[PBE] hexagonal Y2ZrN2S2 [P-6m2]: hole mass (harmonic mean over directions) = 0.261 m_e
[PW91] tetragonal LaScO3 (lanthanum scandium oxide) [I4/mcm]: hole mass (harmonic mean over directions) = 0.803 m_e
[PBE+D3(BJ)] beta-NaS [P63/mmc], +1% biaxial strain in the (0001) plane (remark: doubtful): hole mass (harmonic mean over directions) = 0.940 m_e
[r2SCAN+rVV10] rhombohedral ScSbSe2Te [R3m], ε_[1-100] = +2.25%, uniaxial: hole mass (harmonic mean over directions) = 0.281 m_e, energy relative to the unstrained cell = 2.866 meV/atom, uniaxial stress, positive in tension = 1.510 GPa